* Cd3Hg3S5Se (P3m1): Stillinger-Weber (force field) V/N 25.4 Å³ per atom
* ordered W₀.₁₂₅Mo₀.₈₇₅ (P2/m, #10), biaxially strained by +1.6% in the (100) plane, cell otherwise fixed: DFT (PBE) near-Fermi-level density of states (DOS, window half-width ≈ 0.2 eV) 0.647 states/eV per atom, average of the two in-plane principal stresses (tension taken as positive) 8.897 GPa